First-principles data

Task: estimate the DFT (PBEsol) result for the (0 1 0) face of AuPd<sub>5</sub> (space group #12) (8.3 Å film).
Answer: surface energy 1.95 J m-2

Q: What does hybrid DFT (HSE06) give for the (0 1 0) face of RuTaTi<sub>4</sub> (space group #12) (11.1 Å film)?
A: The WF is 4.53 eV.